Formula  Space group  Case  Theory  Remark  Result
Ta2Ge  No. 62  (100) slab, 10.2-Å-thick slab  PBEsol  -  surface energy per unit area 3.17 J/m2
ZrRuPdGa  No. 119  (100) slab, 8.4-Å-thick slab  HSEsol  -  calculated band-gap energy 0.00 eV
CaBiO2I  I4mm  (100) surface, 4.0 Å film  r2SCAN+D3(BJ)  -  electron affinity 2.92 eV
MnAl3  No. 136  (100) slab, 12.4-Å-thick slab  r2SCAN  -  electronic density of states near the Fermi level (within about 0.2 eV) 0.305 states/eV per atom; near-EF spin polarization 34.50 %; maximum site-projected spin moment 4.046 Bohr magnetons
SnAu2F8  No. 2  -  SevenNet-l3i5+D3(BJ) (machine-learned potential)  -  bulk modulus B0 21 GPa
Ca20PbSb11  Amm2  -  OFR2  -  electronic density of states near the Fermi level (within about 0.4 eV) 0.270 states/eV per atom
Ta3RhPt2  P4/mmm  -  HISS  -  mean atomic volume 15.7 Å³ per atom
HfSe  I41md  Ti substituting for Hf, 1 in 18  PBEsol  -  substitution energy 0.07 eV
NiAu2Zn2  No. 12  (001) slab, 10.6-Å-thick slab  PBEsol  -  calculated band-gap energy 0.00 eV
RhPt5  No. 65  (100) slab, 3.9-Å-thick slab  r2SCAN  doubtful  electronic density of states near the Fermi level (within about 0.2 eV) 1.517 states/eV per atom
CaMnCl6  No. 5  2D form, 2-layer-thick film  BEEF-vdW  -  magnetic moment per atom 0.38 Bohr magnetons per atom
Cr2O3 (chromic oxide)  No. 71  (010) slab, 5.8-Å-thick slab  r2SCAN  not the ground state  maximum site-projected spin moment 2.879 Bohr magnetons